First-principles data

| compound | space group | functional | result | lab value |
|---|---|---|---|---|
| thortveitite-type Mn2P2O7 | - | r2SCAN | theoretical density 3.74 g cm⁻³; cohesive energy 5.35 eV per atom | density 3.71 g/cm³ (monoclinic, 298 K) |
| triclinic LiGaB2O5 | No. 2 | DD-r²SCANH with spin-orbit coupling | DD-r²SCANH Eg(min. direct) − Eg(fundamental) 0.07 eV | - |
| tetragonal YMg2Rh3 | No. 123 | r2SCAN | volume per atom 16 Å³ per atom | - |
| Li2MnSn | Fm-3m | PBE | magnetization M 0.0 Bohr magnetons per atom | - |
| monoclinic HgCH3Cl | No. 11 | r²SCAN+D4 | theoretical density 4.28 g cm⁻³; energy relative to the most stable decomposition products 110 meV/atom | - |
| cubic Zr(BH4)4 | No. 215 | r²SCAN+rVV10 | magnetization M 0.0 Bohr magnetons per atom | - |
| orthorhombic Zn2TaN3 | No. 36 | r2SCAN | theoretical density 7.78 g cm⁻³; energy relative to the most stable decomposition products -107 meV/atom; cohesive energy 4.90 eV per atom | - |
| monoclinic Rb3Pt2Sc3S10 | No. 8 | HSE06 | theoretical minimum vertical gap between the valence and conduction bands 2.17 eV | - |